A Ga atom (bonded to 4 O; 2.40 Å from the defect) at interstitial H (charge +1; as a hydroxyl; nearest metals Ga at 2.4 Å, In at 2.6 Å, Zn at 2.7 Å, Zn at 2.7 Å and Ga at 2.9 Å) in InGaZnO4 quenched into the amorphous state at 3 K ps⁻¹ was studied in HSE06 on r2SCAN geometries (remark: such values missed their lab check; a learned potential made the glass; the sign means little, as η is near 1), where its quadrupole coupling C_Q of ⁷¹Ga equals -18.9 MHz.

Within harmonic transition-state theory on optB88-vdW//rev-vdW-DF2, the bond scission of adsorbed CH2C(O)CHCHCH that gives CH2C(O)CHCCH* and H* on molybdenum (110) (remark: the same calculation in rev-vdW-DF2 missed its lab check on barriers) is found to have a log10 of the forward rate constant in s⁻¹ (200 °C) of 7.6, a log10 of the forward rate constant in s⁻¹ (300 °C) of 8.6, a log10 of the forward rate constant in s⁻¹ (400 °C) of 9.3 and a log10 of the backward rate constant in s⁻¹ (300 °C, per site at unit coverages) of 3.9.

Within r2SCAN+rVV10//rev-vdW-DF2, the reaction TiBr4* + SiCl3* → TiBr3* + SiBrCl3* on Si/Ti-terminated C54-TiSi2(131) (axes a < b < c) (remark: the same calculation in rev-vdW-DF2 missed its lab check; close to its periodic image, so may depend on the cell's size; further bonds break past the saddle; the top lies below the separated reactants or products) is found to have an activation barrier from the separately adsorbed reactants of 1.45 eV.

Within ωB97M-V/SMD//B3LYP-D4, the wet-etch step in which aqueous HF2⁻ breaks the Ge-Si bond of Ge(OSiH3)2(SiH3)-SiH3 (cluster model for SiGe with native oxide on top) (plus 3 explicit H2O, etchant conc. 1 M, proceeding associatively) (remark: this method missed its lab check) is found to have a Gibbs energy of the reactant complex relative to the separated reactants (25 °C) of 23.9 kJ/mol, a Gibbs energy of the first intermediate relative to the separated reactants (adduct, 25 °C) of 28.9 kJ/mol, a Gibbs energy of the second intermediate relative to the separated reactants (with the bond broken and a new group on the center, 25 °C) of 130.4 kJ/mol and a Gibbs energy of the product complex relative to the separated reactants (25 °C) of -35.6 kJ/mol.

Within r2SCAN+rVV10, a ferroelectric Pca2_1 Hf0.5Zr0.5O2(111) film sandwiched between Ru(0001) electrodes under short-circuit conditions (8 cation planes thick, ordered alloy, hcp Ru strained to fit the film, abrupt single-domain model, polarization counted from cubic fluorite, at the interface that the polarization points toward) (remark: not checked against measurements) is found to have an areal density of contacts from the film's Hf to the electrode's Ru of 13.3 per nm², a shortest length of contacts from the film's Hf to the electrode's Ru of 3.00 Å and a mean length of contacts from the film's Hf to the electrode's Ru of 3.30 Å.

an isolated Na atom on unsupported graphene with a divacancy whose rim has 4 C sites occupied by N (as adsorbed) was studied in r2SCAN+rVV10, where its Bader charge of Na equals 0.88 e and its shortest Na-N distance equals 2.27 Å.

Within r2SCAN+rVV10, initially clean Si(100)-p(2×2) with buckled dimers after adsorption of 8.5 H atoms per nm² (periodic surface cell, 1.18 nm² in area) (remark: a rebuilt layer, which a real surface needn't reach) is found to have a mean Bader charge before the modification (surface Si bonded to 1 H of the added atoms) of -0.01 e, a mean Bader charge after the modification (surface Si bonded to 1 H of the added atoms) of 0.68 e, a mean length of the intact back bonds to Si before the modification (surface Si bonded to 1 H of the added atoms) of 2.352 Å and a mean length of the intact back bonds to Si after the modification (surface Si bonded to 1 H of the added atoms) of 2.376 Å.

Within transition-state theory on optB88-vdW//r2SCAN+rVV10, the reaction O-H* + MoCp2H2 → O-MoH2(C5H5)* + CpH (MoCp2H2 = bis(cyclopentadienyl)dihydridomolybdenum) at a full inhibitor layer of bis(dimethylamino)dimethylsilane (bound by SiMe2(NMe2)2 + H* → SiC4H12N* + C2H7N; 1.8 per nm²) on amorphous Al2O3 with 7.2 OH per 100 Å² of surface (cell footprint 1.11 nm², gas pressure set to 10 Pa) (remark: not checked against measurements; one patch of a glass that a learned potential made; the slab has a lower form; with estimated vibrations) is found to have a log10 of the net rate per site in s⁻¹, ignoring competing reactions (150 °C) of -20.5, a log10 of the net rate per site in s⁻¹, ignoring competing reactions (250 °C) of -16.7 and a log10 of the net rate per site in s⁻¹, ignoring competing reactions (350 °C) of -14.1.